Calculated properties

| Formula | Space group | Functional | Result | measured |
|---|---|---|---|---|
| PbWSSe₃ | Pm, monoclinic | r2SCAN+rVV10 | theoretical density 7.386 g/cm3; mean nearest-neighbor separation 2.504 Å; cell length a 5.798 Å; b 3.577 Å; c lattice constant 7.168 Å; conventional unit cell angle β 93.44 deg | - |
| BaYSi4 | P6/mmm | r2SCAN | theoretical density 4.259 g/cm3; mean nearest-neighbor separation 2.655 Å; cell length a 4.095 Å; c lattice constant 18.18 Å; average distance from the Y site to its 12 nearest neighbors 3.098 Å | - |
| Ga (elemental gallium) | R3̄m, rhombohedral | r2SCAN | theoretical density 5.334 g/cm3; mean nearest-neighbor separation 2.520 Å; cell length a 7.004 Å; c lattice constant 18.39 Å; mean first-shell distance ⟨R⟩ for the Ga site 2.631 Å | Ga (orthorhombic, Cmce): density = 5.9 g/cm³ (293 K) |
| Zr5Ni2Rh | P-4m2 | r2SCAN | theoretical density 7.775 g/cm3; mean nearest-neighbor separation 2.652 Å; cell length a 5.296 Å; c lattice constant 5.150 Å; average distance from the Rh site to its 2 nearest neighbors 2.575 Å | - |
| SnGeC₄ | P3̄m1, trigonal | r2SCAN | theoretical density 6.062 g/cm3; mean nearest-neighbor separation 1.797 Å; cell length a 2.699 Å; c lattice constant 20.78 Å; average distance from the C site to its 4 nearest neighbors 1.691 Å | - |
| TaSi | Cmmm, orthorhombic | r2SCAN | theoretical density 11.14 g/cm3; mean nearest-neighbor separation 2.585 Å; cell length a 3.551 Å; b 4.672 Å; c lattice constant 3.757 Å; average distance from the Ta site to its 12 nearest neighbors 2.839 Å | - |
| Sc₂NbMo₃ | R3̄m, rhombohedral | r2SCAN | theoretical density 6.984 g/cm3; mean nearest-neighbor separation 2.848 Å; cell length a 5.371 Å; c lattice constant 13.44 Å; average distance from the Sc site to its 16 nearest neighbors 3.207 Å | - |
| Ba₂Mg₆GaSi₂ | Cm, monoclinic | r2SCAN | theoretical density 3.127 g/cm3; mean nearest-neighbor separation 2.873 Å; cell length a 16.95 Å; b 9.287 Å; c lattice constant 8.493 Å; conventional unit cell angle β 119.8 deg | - |